Computed values

crystal  system  method  remark  lower limit of log10 of the uptake rate on oxidised W over that on HfO2 (150 °C)  upper limit of log10 of the uptake rate on oxidised W over that on HfO2 (150 °C)
a-WO$_{3}$ (4.1 OH/nm², model of W native oxide) vs. a-HfO$_{2}$ (6.7 OH/nm²)  initial uptake of tetrakis(dimethylamido)hafnium after the inhibitor trimethoxy(propyl)silane (100 Pa; a layer with a one-molecule gap in each cell wherever it stays), precursor at 10 Pa  transition-state theory on HSE06-D3(BJ)//r²SCAN+rVV10 (no better than guessing on published processes)  r2SCAN+rVV10 missed its lab check on sticking probabilities; first steps on ideal surfaces, not a film's selectivity; one patch of a glass that a learned potential made; the limits are for a further step that takes 1 s or no time; this approach missed its lab check on selectivity; uptake on oxidised W is rough  4.7  11.3